DFT results

Task: estimate the rev-vdW-DF2 result for the CH$_3$C(C)C adsorbate on Ru(10-15).
Answer: net Bader charge of the adsorbate -0.85 e, work function shift on adsorption at 1 adsorbate per 1.35 nm² -0.14 eV and ω$_{max}$ of the adsorbate (harmonic) 3025 1/cm